DFT results

Crystal  Symmetry  System  Method  Remark  Result
Zr-substitutional Ti in freestanding ML 1T-ZrS2  -  -  HSE06  such sites, shapes and spins missed their lab check  N_↑ − N_↓ (q = -1) 1 μ_B; nearest-neighbour Ti–S distance in charge state -1 2.49 angstrom; QB(Ti) at q = -1 1.77 e
F interstitial in amorphous InGaZnO4 (cooling rate 270 K/ps)  -  mean over sites, Fermi level at the conduction band minimum, against ½F2  HSE06 (relaxed in HSE06)  a learned potential made the glass; not checked against measurements  charged-state formation energy (q = -1) -3.32 eV
gas-phase dissociative ionization e⁻ + SnMe3(iPr) → SnMe2(iPr)⁺ + CH3 + 2 e⁻  -  -  ωB97M-V//ωB97X-D3(BJ)  not checked against measurements  0 K thermochemical threshold energy 9.19 eV
elementary step TiI2* + * → TiI* + I* on Al3Ti(110) with Al termination  -  -  optB88-vdW//rev-vdW-DF2  this method puts whole depositions too far uphill  reaction energy at infinite separation of the adsorbed species 0.55 eV
C-doped Janus 2H-WSSe monolayer, C on the S sublattice, free-standing  -  -  HSE06  -  most stable charge state for EF at midgap 0.00 e; q_max (stable charge states) 0.00 e; minimum stable defect charge q_min -1 e
conversion of the ring substituent C(CH)(CH3) to C(C)(CH3) in adsorbed cyclo[C(C(CH)(CH3))CCHC(CH3)(O)CHCH] by O*, with formation of OH*, on Ru(10-11)  -  -  r2SCAN+rVV10//rev-vdW-DF2  not checked against measurements  reaction energy at infinite separation of the adsorbed species 0.31 eV
the gas-phase reaction GaMe(NMe2)2 → Ga(NMe2)2 + Me  -  -  ωB97M(2)//PBE0-D3(BJ)  not checked against measurements  reaction enthalpy for bond cleavage at 298 K 327.2 kJ/mol
silicon-rich amorphous SiN:H containing 13 at.% hydrogen (modeled as Si52N56H16)  -  reaction Si-H + HF → Si-F + H2 of one molecule with one Si-H bond, at one 1.49 Å bond picked for a low transition state, with the attacked Si bonded to 1 H, 2 N and 1 Si, and the leaving H to 1 Si  rev-vdW-DF2 on r2SCAN+rVV10 geometries  not checked against measurements; the glass is a bond-switching model  initial-state energy (molecule next to the bond) referenced to the free gas and the bare glass -0.54 eV
cubic carbon (C)  Fd-3m  Na(C), charge +1, 2 unpaired electrons  PBEsol (partly with r2SCAN force constants) + T-matrix  not checked against measurements; leaves out scattering by the defect's spin or reorientation; rough, as its spin state depends on the k-points; sensitive to a small gap between the defect's levels  resonance frequency for phonon scattering 5.3 THz
a free-standing (111) film of 5 cation layers cut from polar orthorhombic (Pca21) Hf0.5Zr0.5O2  -  polar axis c, Hf and Zr in alternate planes, at -1.5% biaxial strain, with 1 × (OH⁻ added on the positive face and H⁺ added on the negative face) per 44 Å² cell  PBEsol on r2SCAN+rVV10 geometries  not checked against measurements  surface energy per unit area (mean of both faces, relative to the equally strained crystal and free H2O at 0 K) 0.9 J m⁻²; energy relative to the bulk monoclinic (P21/c) phase without strain and free H2O at 0 K 310.6 meV per cation; relative energy of the identically strained bulk counterpart (unstrained monoclinic P21/c bulk taken as zero) 70.5 meV per cation; energy of reaction of the pristine film with H2O, per charge pair formed on its faces (negative if exothermic) -2.333 eV
hawleyite (cadmium sulphide)  -  P(Cd)  r²SCAN  -  phosphorus Bader net charge at a total defect charge of +3 1.41 e; phosphorus Bader net charge at a total defect charge of +1 0.81 e
silicon (Si)  -  Al(Si)-O(i) associate, charge 0, spin 1/2, about Cs symmetry, nucleus: Si with 4 Si at 2.35 to 2.36 Å, 5.74 Å from the atom with the most spin  PBEsol on HSE06 geometries  this charge is never the stable one; probably depends on the cell's size; sensitive to the k-mesh; the isotropic part lacks core polarization  isotropic ²⁹Si hyperfine parameter A_iso -6.06 MHz; axial spin-dipolar term b of the ²⁹Si A-tensor (A∥ = a_iso + 2b) -1.40 MHz